With DFT (r2SCAN), we obtain for SrPtGa3 (space group Cmcm) a shear modulus of 41.8 GPa, an E of 107 GPa, a ν of 0.28, a crystal density of 8.12 g cm⁻³, a bulk modulus under hydrostatic loading of 79.2 GPa and an AU of 0.36.
Calculations on monoclinic C₁₀H₈Cl₂HgN₂S₂ (space group C2/c, monoclinic) with r2SCAN+rVV10 shifted to the HSE06 gap yield a n (λ = 589 nm, E at 41° to c) of 1.83, a real part of the refractive index for E ∥ b at 589 nm of 1.84 and a n(589 nm) at 43° from the a axis of 2.03.
Calculations on tetragonal AlCRuY₂ (space group P4/mmm, tetragonal) with DFT (r2SCAN) yield a real part ε1 of the complex permittivity for 633 nm light of 1.9 and an imaginary part of the dielectric function at 633 nm of 20.
With DFT (r2SCAN), we obtain for monoclinic Ag₇Al₂Au₂ (space group C2/m, monoclinic) an unscreened Drude plasma frequency ħω_p of 6.31 eV, an unscreened plasma energy (minimum over polarisation directions) of 5.42 eV, a plasmonic FOM (−Re ε/Im ε) at 633 nm of 0.83, an αs (opaque sample) of 26 %, a visible transmittance T_vis at a film thickness of 10 nm of 28 % and a hyperbolic window width of 0.00 eV.
With r2SCAN with spin–orbit coupling, we obtain for triclinic C₂₈H₂₀Cl₆FeN₄ (space group P-1, triclinic) a SOC-corrected r2SCAN band gap of 1.91 eV.
With DFT (r2SCAN), we obtain for Ag5Br2F3 (space group C2/m) a calculated Eg^dir of 0.71 eV.
Calculations on La2Ru2Ga2B (space group C2/m) with DFT (r2SCAN) yield a real part ε1 of the complex permittivity for 633 nm light of 4.2 and an imaginary part of the dielectric function at 633 nm of 17.
With r2SCAN+rVV10, we obtain for rhombohedral AsTe₂Zr₂ (space group R-3m, rhombohedral) a n(Te 5s) per atom summed over filled states of 1.8, an EF-referenced center of mass of the occupied Te 5s partial DOS of -11.08 eV, a n(Te 5p) per atom summed over filled states of 4.3 and an EF-referenced center of mass of the occupied Te 5p partial DOS of -2.65 eV.
With hybrid DFT (HSE06), we obtain for triclinic AuCl₂Se₆ (space group P-1, triclinic) a calculated Eg^dir of 1.15 eV.
Calculations on tetragonal Au₂Mg₃Sn (space group P4/mmm, tetragonal) with DFT (r2SCAN) yield an optical absorption per unit volume of a small spherical particle in water between 400 and 700 nm of 11 μm²/μm³ and an optical absorption per unit volume of a small spherical particle in water between 700 and 1350 nm of 1.5 μm²/μm³.
With DFT (r2SCAN), we obtain for orthorhombic CoGa₄Y (space group Pmma, orthorhombic) an ε2^inter(3 eV) of 21 and an ε2^inter(5 eV) of 10.
With r2SCAN+U, we obtain for brownmillerite-type Ca₂FeMnO₅ a magnitude of the Mn quadrupole coupling constant of 22.3 MHz, a highest zero-field quadrupole resonance frequency of the Mn nuclei of 6.38 MHz, a Vzz at the Fe nucleus of -8.46 ×10²¹ V/m² and a Fe quadrupolar asymmetry parameter ηQ of 0.26.
With r2SCAN+rVV10, we obtain for monoclinic Bi₂In₃La (space group C2/c, monoclinic) an unscreened plasma frequency of 3.44 eV, a square root of the mean-square Fermi velocity of 5.13 ×10⁵ m/s, a resistivity–mean free path product (ρλ) of 23.7 ×10⁻¹⁶ Ω m², a lowest plasma frequency ωp of 3.21 eV, a largest principal plasma frequency of 3.77 eV and a product of resistivity and electron mean free path along the most favourable axis of 20.3 ×10⁻¹⁶ Ω m².
With DFT (r2SCAN), we obtain for monoclinic AsRhSb (space group P2₁/c, monoclinic) a shear modulus of 81.1 GPa, an E of 202 GPa, a ν of 0.24, a crystal density of 8.41 g cm⁻³, a bulk modulus under hydrostatic loading of 130 GPa and an AU of 0.56. In experiments on it, the density is 8.55 g/cm³ (arsenopyrite, 298 K).
Calculations on monoclinic MgP₄Zr₃ (space group P2/c, monoclinic) with DFT (r2SCAN) yield an unscreened plasma frequency of 3.86 eV, a square root of the mean-square Fermi velocity of 5.30 ×10⁵ m/s, a resistivity–mean free path product (ρλ) of 19.0 ×10⁻¹⁶ Ω m², a lowest plasma frequency ωp of 3.53 eV, a largest principal plasma frequency of 4.06 eV and a product of resistivity and electron mean free path along the most favourable axis of 16.0 ×10⁻¹⁶ Ω m².
Calculations on trigonal F₄NaTl (space group P3₁21, trigonal) with DFT (r2SCAN) yield a band gap pressure coefficient of 21.3 meV/GPa, a calculated band-gap deformation potential dE_g/d ln V of -1.41 eV, a calculated direct-gap volume deformation potential aV of -1.53 eV and a bulk modulus under hydrostatic loading of 66.2 GPa.
Calculations on orthorhombic Ag₂BaMg₁₀ (space group Fmmm, orthorhombic) with DFT (r2SCAN) yield an unscreened plasma frequency of 4.45 eV, a square root of the mean-square Fermi velocity of 5.80 ×10⁵ m/s, a resistivity–mean free path product (ρλ) of 16.0 ×10⁻¹⁶ Ω m², a lowest plasma frequency ωp of 4.02 eV, a largest principal plasma frequency of 4.85 eV and a product of resistivity and electron mean free path along the most favourable axis of 14.6 ×10⁻¹⁶ Ω m².
With DFT (r2SCAN), we obtain for orthorhombic C₂KNa (space group Pnma, orthorhombic) an energy spacing of the two uppermost valence bands of 0.00 eV.
With DFT (r2SCAN), we obtain for tetragonal Cr₂MoV₃ (space group P4/mmm, tetragonal) a formation energy from the elements of -0.01 eV per atom.
Calculations on TaNbVRu (space group P4mm) with DFT (r2SCAN) yield a real part ε1 of the complex permittivity for 633 nm light of 0.03 and an imaginary part of the dielectric function at 633 nm of 25.
With r2SCAN+rVV10, we obtain for monoclinic Co₂MnSe₆ (space group C2/m, monoclinic) a stiffness matrix element C11 of 50.3 GPa, a stiffness matrix element C12 of 26.3 GPa, a stiffness matrix element C13 of 32.4 GPa, a stiffness matrix element C22 of 118 GPa, a stiffness matrix element C23 of 34.4 GPa and a stiffness matrix element C33 of 108 GPa.
Calculations on Ca5Ni4 (space group C2/m) with DFT (r2SCAN) yield a calcium 3d density of states at the Fermi energy per eV per calcium atom of 0.24 and a nickel 3d density of states at the Fermi energy per eV per nickel atom of 0.42.
Calculations on orthorhombic CsCuS₃Sc (space group Cmcm, orthorhombic) with hybrid DFT (HSE06) yield a calculated energy gap of 0.27 eV.
Calculations on La2MgAg (space group P4/mmm) with DFT (r2SCAN) yield a saturation magnetic polarisation Js of 0.055 T and an electron spin polarisation at εF of 17 %.